compound, method, remark, "Arrhenius activation energy for diffusion along [1-210], including any point-defect formation term [eV]", "Arrhenius activation energy for diffusion along [30-3-2], including any point-defect formation term [eV]", "activation energy difference relative to bulk diffusion, along the easiest direction [eV]", "Q_gb − Q_v + E_seg (minimum over directions, E_seg < 0 for segregation) [eV]"
Mo diffusion along the symmetric tilt grain boundary of hcp Ru with boundary plane (10-13) and tilt axis [1-210], RPBE, the same calculation in r2SCAN missed its lab check, 3.06, 4.48, -1.84, -2.07